Calculated properties

According to DFT (r2SCAN), Y4N2O3 [C2/m] has a calculated smallest direct gap of 2.397 eV.

According to HSE06+D3(BJ), ZrS2 [#186] has a calculated smallest direct gap of 2.430 eV.

At the WC level, rhombohedral LaGaO3 shows a calculated smallest direct gap of 3.594 eV. Measurements on LaGaO3 (orthorhombic perovskite, Pnma) find a band gap of 4.4 eV.

According to TASK, MgLaNS [P4/mmm] has a calculated smallest direct gap of 1.220 eV.

According to SOGGA11-X, GaAlS3 [#9] (+1.5% uniaxial strain parallel to [001]) has a calculated smallest direct gap of 5.238 eV.

According to DFT (r2SCAN), Cu2O [#224] (shear strain of +4.5% between the [110] and [001] directions) has a calculated smallest direct gap of 0.755 eV. In experiments on unstrained Cu2O (Pn-3m), the band gap is 2.2 eV (0 K).

At the DFT (PBEsol) level, Mg3Zn2S5 [R3m] (on the lattice of Cd3Zn2S5) shows a calculated smallest direct gap of 2.169 eV.

According to hybrid DFT (HSE06), GeSi2N4 [Fd-3m] (at 7.5 GPa) has a calculated smallest direct gap of 4.969 eV.